Computed values

[HSE06] tetragonal Tl2NiBr4 in P4/mmm, no. 123 (remark: doubtful: two programs disagree under PBEsol): calculated band gap = 2.50 eV